Simulation summary

| formula | system | functional | remark | result |
|---|---|---|---|---|
| an extra Pt atom in amorphous Ru50Ti50 | relaxed from the largest voids, mean over sites | r²SCAN | a learned potential made the glass | QTAIM charge of Pt at the equilibrium position -1.45 e; volume enclosed by the zero-flux surfaces around Pt at its equilibrium site 21.0 Å³; local magnetic moment of Pt in the relaxed position 0 μB; minimum interatomic distance to Pt at its resting site 2.49 Å |
| bare Pt(111) surface | surface Pt atom (bonded to H and 9 Pt, and to Si of the adsorbate; 0.2 Å above the adsorbate-free surface's top heavy atom; one of 2 alike) beside reacted SiH2Cl2 (split into Cl2Si (on Pt) and 2 × H (on Pt)), surface coverage 0.94 nm⁻² | r2SCAN on r2SCAN+rVV10 geometries | other products may be lower | ground-state q_Bader(Pt) -0.46 e; q_Bader(Pt) with the core hole (hole charge included) -0.32 e |